Computed values

Formula & Space group & Functional & Mean atomic volume [Å³/atom] \\
\hline
GeMgO$_{6}$SnZn & R3, no. 146 & rigid-ion Morse (force field) & 10.6 \\